DFT results

ZnWSiN₄ (No. 63)
functional: r²SCAN
theoretical density: 7.57 g/cm3
atomisation energy per atom: 5.20 eV atom⁻¹
Fermi-level density of states: 0.118 per eV per atom